Calculations on zinc-blende-type ZnO alloyed with Ge, with cation-site fractions of 4.17% Ge and 4.17% compensating vacancies (stress-free, one quasi-random Zn44Ge2O48 cell) with r2SCAN+rVV10 yield a mean Bader net atomic charge on germanium of 2.41 e, a mean Bader net atomic charge on zinc of 1.28 e and a mean Bader net atomic charge on oxygen of -1.28 e.